Computed values

formula	space group	case	method	result
MgPt2Si2(010) slab	C2/m	thickness t = 3.4 Å	EV93	work function 4.10 eV
RbPt2Se2S	C2/m	-	HSE06	electron effective mass 0.41 m_e
Ag7Cu3(010) slab	Amm2	thickness t = 7.9 Å	r2SCAN	work function 4.22 eV
TiCr3C2Si2	P3m1	-	OFR2	density of states within about 0.4 eV of the Fermi level 0.650 states/eV per atom; spin polarisation near the Fermi level 0.36 %; largest spin moment on one atom 1.251 μB